We ran r2SCAN with a full core hole on an O atom (neighbours Ga at 1.84 Å (which has 4 O), Zn at 1.99 Å (4 O), In at 2.11 Å (6 O); 2.58 Å from the defect) at an O vacancy (charge 0; the missing O was bonded to 2 Ga and 1 Zn; nearest metals Ga at 1.5 Å, Ga at 1.6 Å, Zn at 2.2 Å, Zn at 3.6 Å and Zn at 3.6 Å) in amorphous In-Ga-Zn-O (In:Ga:Zn = 1:4:1) (1 eV broadening, energies calibrated against the measured ZnO peak) (remark: not checked against measurements; a learned potential made the glass) and found that its oxygen K-edge photoabsorption cross section at peak 1 of 4 is 1.12 Mb, its σ_abs at O K-edge peak 2 of 4 is 0.89 Mb, its O K-edge XANES peak cross-section (peak 3 of 4) is 0.54 Mb and its O K-edge absorption cross section at the 4th of 4 peaks is 0.42 Mb.